* AlSeF (C2/m, #12): HSE06+D3(BJ) lowest ω_opt(Γ) (< 0 if imaginary) -78.75 1/cm